Computed values

1. Pt3Cu on amorphous SiO2: r2SCAN with HSE06 band edges (remark: a learned potential made the glass; doubtful) p-type SBH 4.47 eV